DFT results

## RbRuF6 in R-3m
r2SCAN results
remark: doubtful: two programs disagree under PBEsol
Hill-averaged Poisson ratio: 0.315
shear sound speed (polycrystalline): 1.527 km s⁻¹
Debye temperature from elastic constants: 201.7 K

## BaSrScRuO6 in #216
r2SCAN results
remark: not the ground state
Hill-averaged Poisson ratio: 0.252
polycrystalline longitudinal sound velocity: 7.065 km s⁻¹
shear sound speed (polycrystalline): 4.067 km s⁻¹
Debye temperature from elastic constants: 570.0 K